DFT results

When the reactant complex of the gas-phase silylation AlCl3 + SiHCl3 → Al(SiCl3)Cl2 + HCl (singlet) is calculated with r2SCAN-D4//ωB97X-D3(BJ) (remark: not checked against measurements), the enthalpy at 298 K relative to the separated reactants is -34.8 kJ/mol.
We ran PBE0-D3(BJ)//ωB97X-D3(BJ) on the association complex formed by MoI4 and Si2H6 in the gas phase before they exchange ligands to yield MoHI3 and SiH3SiH2I (triplet multiplicity) (remark: not checked against measurements) and found that its enthalpy at 298 K relative to the separated reactants is -13.4 kJ/mol.
We ran PW6B95-D3(BJ)//ωB97X-D3(BJ) on the post-abstraction complex for MoF6 + SiH3 → MoF5 + SiH3F (gas phase) (in the doublet electronic state) (remark: not checked against measurements) and found that its enthalpy at 298 K relative to the separated reactants is -310.0 kJ/mol.
When a ligand-transfer intermediate in the gas-phase reaction TiI4 + AlCl3 → TiClI3 + AlCl2I (total spin 0, having both the existing and the new bonds) is calculated with PBE0-D3(BJ)//ωB97X-D3(BJ) (remark: not checked against measurements), the enthalpy at 298 K relative to the separated reactants is -57.1 kJ/mol.